Crystal; Symmetry; System; Functional; Remark; Result
ScInAlN3; P3m1; neutral interstitial N (N_{i}), supercell size: 48 atoms; r²SCAN; -; "total spin moment per cell 1 μ_B; maximum local spin moment 0.399 μ_B"
CoWP2 (11-20) surface; P63/mmc; 8.2 Å thick film; GGA-PBEsol; -; average DOS within approximately ±0.2 eV of the Fermi level 0.692 states/eV per atom
strontium iron niobate (010) surface; P21/c; 8.3 Å thick film; HSE; not the ground state; "average nearest-neighbor distance ⟨d_NN⟩ 2.017 Å; distance between the top and bottom atomic planes of the slab 7.616 Å; shortest nearest-neighbor distance 1.772 Å"
A15 Nb3Rh; -; -; v2-sregTM; -; average DOS within approximately ±0.4 eV of the Fermi level 0.909 states/eV per atom
LuAgSn; P31m; Sb-on-Sn substitution (Sb_{Sn}) (next to 3 Ag and 6 Lu), 1 of 9 replaced; r²SCAN; -; substitution energy -0.20 eV
Sc4N2Se3; C2/m; neutral Sc vacancy (V_{Sc}) (3-fold site), supercell size: 27 atoms; HSE; -; "calculated HOMO-LUMO gap 0.550 eV; total spin moment per cell 3 μ_B; maximum local spin moment 0.544 μ_B"
In8Al4P6Sb3As3; Cm; -; r²SCAN; -; "average distance from As to its 4 nearest neighbors 2.587 Å; average distance from Sb to its 4 nearest neighbors 2.728 Å"
PdAg; P-6m2; neutral N interstitial, 36-atom cell; rev-vdW-DF2; -; average DOS within approximately ±0.4 eV of the Fermi level 0.462 states/eV per atom
InGa4AlSb6; Cm; neutral Ga vacancy (V_{Ga}) (site 2 of 2), 36-atom supercell, referenced to the pure elements; r2SCAN+D4+SOC; doubtful: it includes the strain energy of another functional's geometry; defect formation enthalpy ΔH_f 2.24 eV
BeZn3Se4; R3m; -; vdW-DF3-opt1; doubtful: it includes the strain energy of another functional's geometry; enthalpy of formation -0.68 eV atom⁻¹
SrMg2P2O8 (10-11) surface; P-3; 3.9 Å thick film; rMS-RPBEl; -; valence band maximum below the vacuum level 6.38 eV
Au4In5Sn3; Cm; -; EV93; -; average DOS within approximately ±0.4 eV of the Fermi level 0.339 states/eV per atom
ordered GaSb0.5As0.5; Cm; -; PET-OMat-S (machine-learned potential); -; average volume per atom 26.9 A^3/atom
Al3B2P4As (010) surface; Cm; 5.3 Å thick film; r2SCAN+D3(BJ); -; valence band maximum below the vacuum level 5.43 eV
LaPdGeN; P4/nmm; O-on-N substitution (O_{N}), 1 of 8 replaced; HSE; doubtful: it includes the strain energy of another functional's geometry; substitution energy -2.35 eV
potassium tetrafluoromanganate(III); P21/c; (010) surface plane, 3.8 Å thick film; GGA-PBEsol; -; valence band maximum below the vacuum level 6.21 eV
ZrFeSb (10-10) surface; P63mc; 11.2 Å thick film; r2SCAN+rVV10; -; γ_surf 1.59 J/m^2
NiAlS2; I-42d; -; optB86b-vdW; -; "average DOS within approximately ±0.4 eV of the Fermi level 0.600 states/eV per atom; spin polarisation near the Fermi level -64.04 %; maximum local spin moment 0.801 μ_B"
U2Ni3Al; P63/mmc; -; r²SCAN; doubtful; average volume per atom 15.1 A^3/atom
Sc5CSe4; I4/m; I-on-Se substitution (I_{Se}), 1 of 12 replaced; DFT-LDA; doubtful: it includes the strain energy of another functional's geometry; substitution energy 2.01 eV
Sn2AsTe; P-3m1; -; HSE12; -; average DOS within approximately ±0.4 eV of the Fermi level 0.385 states/eV per atom
Ge2AlTaO6; -; Bi-on-Ge substitution (Bi_{Ge}) in a sheet, 1 of 6 replaced; DFT-LDA; doubtful; EA 3.48 eV
La5Ag4Sn; P4/mmm; -; r²SCAN; -; enthalpy of formation -0.37 eV atom⁻¹
NbAuAl (11-20) surface; P-6m2; 6.6 Å thick film; HSE; doubtful: the smearing may have much effect on the result; work function Φ 4.77 eV